| Formula | Space group | System | Method | Surface energy averaged over both terminations [J/m^2] | Azimuthally averaged mean surface stress (tensile > 0) [N/m] |
|---|---|---|---|---|---|
| monoclinic CuGeSiP3 | Cm, monoclinic | (100) slab, CuP-terminated, with SiP beneath and, on the other side, GeP-terminated, with SiP beneath | r2SCAN meta-GGA | 0.99 | 2.0 |
| orthorhombic CrFeCoGe | Imm2, orthorhombic | (011) slab, Co-terminated, with Cr beneath and, on the other side, Ge-terminated, with Fe beneath | r2SCAN meta-GGA | 2.32 | 0.8 |
| orthorhombic LaCrSb3 (lanthanum chromium triantimonide) | Pbcm, orthorhombic | (110) slab, La-terminated, with Sb, 2 Sb, Sb and LaSb beneath and, on the other side, Sb-terminated, with Sb and La beneath | r2SCAN+rVV10 | 0.85 | 1.0 |
| orthorhombic Sr4Pd5P5 | Cmcm, orthorhombic | (001) slab, Sr4Pd-terminated, with Pd4P5 beneath and, on the other side, Pd4P5-terminated, with Sr4Pd beneath | r2SCAN meta-GGA | 1.31 | 0.7 |
| beta-TiFeH | Pmma, orthorhombic | (001) slab, terminated by 2 H, with Ti beneath and, on the other side, Ti-terminated, with Fe beneath | r2SCAN meta-GGA | 1.61 | 3.1 |
| tetragonal PdSn2 | I41/acd, tetragonal | (101) slab, Sn-terminated, with 2 Sn and Pd beneath and, on the other side, Sn-terminated, with Pd beneath | r2SCAN meta-GGA | 0.70 | 0.5 |
| SnTaS2 | P63/mmc | (0001) surface, ending in S over Ta and, on the other side, ending in Sn over S | r2SCAN meta-GGA | 0.40 | -0.6 |
| tetragonal ordered Mg0.5Hg0.5SnAs2 | I-4, tetragonal | (101) slab, terminated by a half layer of Hg, with As and Sn beneath and, on the other side, terminated by a half layer of Hg, with As and Mg beneath | r2SCAN+rVV10 | 0.69 | 0.7 |
| cubic Co2NbSn | - | (111) slab, Nb-terminated, with Co beneath and, on the other side, Co-terminated, with Sn beneath | r2SCAN meta-GGA | 2.15 | 1.6 |
| hexagonal GdAuSn | P63mc, hexagonal | (10-12) slab, Au-terminated, with Sn beneath and, on the other side, Sn-terminated, with Gd2Au beneath | r2SCAN meta-GGA | 1.07 | 1.1 |
| orthorhombic LaY3As4 | Cmmm, orthorhombic | (010) slab, LaYAs2-terminated, with Y2As2 beneath and, on the other side, Y2As2-terminated, with LaYAs2 beneath | r2SCAN+rVV10 | 0.86 | 1.3 |
| orthorhombic V4Si2C | Pbam, orthorhombic | (010) slab, V-terminated, with C beneath and, on the other side, Si-terminated, with V beneath | r2SCAN meta-GGA | 2.73 | 0.8 |
| hexagonal Zr2PbC | P63/mmc, hexagonal | (0001) slab, Zr-terminated, with C beneath and, on the other side, Pb-terminated, with Zr beneath | r2SCAN meta-GGA | 1.55 | 2.3 |
| tetragonal NbO2 (niobium dioxide) | I41/a, tetragonal | (100) slab, terminated by 2 O, with Nb beneath and, on the other side, O-terminated, with O and Nb beneath | r2SCAN meta-GGA | 1.20 | -0.1 |
| monoclinic Gd4B3C4 | P2/m, monoclinic | (010) slab, Gd2B2C2-terminated, with Gd2BC2 beneath and, on the other side, Gd2BC2-terminated, with Gd2B2C2 beneath | r2SCAN meta-GGA | 1.89 | 0.6 |
| V7Ge | I4/mmm | (101) surface, ending in Ge over V and, on the other side, ending in V over V, V, V, V, V and V | r2SCAN meta-GGA | 2.48 | 1.5 |
| Mn3Co4Ge | I4/mmm | (001) surface, ending in MnGe over 2 Co and, on the other side, ending in 2 Co over 2 Mn | r2SCAN meta-GGA | 2.00 | 2.3 |
| RhIn3 | P42/mnm | (111) surface, ending in 2 In over Rh and, on the other side, ending in In over 2 In | r2SCAN meta-GGA | 0.82 | 1.4 |
| LaPt2Zn3 | P6/mmm | (10-11) surface, ending in Zn over Pt and, on the other side, ending in Pt over LaZn2 | r2SCAN meta-GGA | 1.31 | 1.4 |
| orthorhombic V2Al5Ge5 | Cmcm, orthorhombic | (001) slab, Ge-terminated, with Al beneath and, on the other side, AlGe-terminated, with V2AlGe beneath | r2SCAN meta-GGA | 1.00 | 0.9 |
| hexagonal CoRu7 | P-6m2, hexagonal | (0001) slab, terminated by 4 Ru, with CoRu3 beneath and, on the other side, CoRu3-terminated, with 4 Ru beneath | r2SCAN meta-GGA | 2.69 | 3.3 |
| Sc5AsTe5 | C2/m | (20-1) surface, ending in Sc over 3 Te and, on the other side, ending in Sc3AsTe2 over Sc | r2SCAN+rVV10 | 0.62 | 1.2 |
| cubic PdP3 (palladium triphosphide) | Im-3, cubic | (100) slab, P-terminated, with P and Pd beneath and, on the other side, P-terminated, with Pd beneath | r2SCAN meta-GGA | 0.79 | 0.1 |
| tetragonal Ge5AsTe4 | I4/mmm, tetragonal | (101) slab, terminated by a half layer of Ge, with Te, Ge, Te, Ge and Te beneath and, on the other side, terminated by a half layer of Ge, with Te, Ge and As beneath | r2SCAN+rVV10 | 0.37 | -0.1 |
| tetragonal HfTaSn | I4/mmm, tetragonal | (110) slab, HfSn-terminated, with Ta beneath and, on the other side, Ta-terminated, with HfSn beneath | r2SCAN meta-GGA | 1.80 | 1.7 |
| monoclinic ZrCr5P3 | P21/m, monoclinic | (001) slab, Cr-terminated, with Cr and P beneath and, on the other side, Zr-terminated, with Cr beneath | r2SCAN meta-GGA | 1.81 | -0.6 |
| orthorhombic NiUSe3 | Pnma, orthorhombic | (010) slab, Ni-terminated, with Se beneath and, on the other side, Se-terminated, with USe beneath | r2SCAN meta-GGA | 0.68 | 1.2 |
| hexagonal LaIr3B2 | P6/mmm, hexagonal | (0001) slab, terminated by a half layer of Ir, with LaB2 beneath | r2SCAN meta-GGA | 1.79 | -0.1 |
| orthorhombic ScTi2Sn | Cmcm, orthorhombic | (110) slab, Ti-terminated, with Ti and Sc beneath and, on the other side, Sc-terminated, with Sn beneath | r2SCAN meta-GGA | 1.90 | 0.5 |
| hexagonal RuNb3S6 | P6322, hexagonal | (10-11) slab, S-terminated, with Nb, S, S, Nb, S, S, Nb, S and Ru beneath and, on the other side, S-terminated, with Nb, S, S, Nb, S and Ru beneath | r2SCAN meta-GGA | 1.53 | 0.7 |
| monoclinic Eu3Al2P4 | C2/c, monoclinic | (001) slab, terminated by a half layer of Eu, with Al beneath | r2SCAN meta-GGA | 0.76 | 0.3 |
| AlTa7N8 | Fm-3m | (331) surface, ending in half a plane of Ta over 2 N | r2SCAN meta-GGA | 1.95 | 1.4 |